First-principles data

Calculations on a surface O atom (bonded to H and 2 Hf; 0.3 Å below the adsorbate-free surface's top heavy atom) beside the adsorbed product of the step O-H* + RuCp2 → O-Ru(C5H5)* + CpH on hydroxylated monoclinic HfO$_{2}$(-111) surface (2.3 terminal OH/nm², 2.3 bridging OH/nm²) (coverage 0.76 per nm²) with PBEsol ΔSCF on r²SCAN+rVV10 geometries (remark: its lab check passed, but had no case like this; the product may have lower forms) yield a core-level O 1s binding energy (from the vacuum level of the adsorbate-free surface, calibrated to one measured line) of 536.35 eV and a core-level O 1s binding-energy shift (relative to the substrate's own line) of 1.00 eV.